Computed values

compound & case & functional & remark & adsorption energy before reaction (negative if bound) [eV] \\
\hline
alpha-cristobalite SiO2 (101) surface bearing 4.9 F per square nanometre & etch step (*O)SiF3 + H(g) → *O• + SiHF3(g) (H• breaking the last Si-O back bond, from the Si side; once the site has reacted with 2 HF), 1.63 nm² cell & RPBE//r²SCAN+rVV10 & not checked against measurements & 0.14 \\